First-principles data

1. rhombohedral K4ZnBi2 in R-3m, #166: r²SCAN+rVV10 density 3.48 g/cm3, decomposition energy ΔEd (compound minus competing phases) 12 meV/atom, cohesion energy 1.95 eV per atom
2. hexagonal Ca3Cu8Sn4 in P6_3mc, #186: DFT-r2SCAN density 6.67 g/cm3, decomposition energy ΔEd (compound minus competing phases) 5 meV/atom, cohesion energy 3.67 eV per atom, DOS(EF) 0.37 per eV per atom